Simulation summary

Ni2In-type BaF2 was studied in r2SCAN+D3(BJ), where its electron effective mass equals 0.60 electron masses.
Be2Sn2P3Sb (C2) was studied in r2SCAN+SOC, where its electron effective mass equals 0.34 electron masses.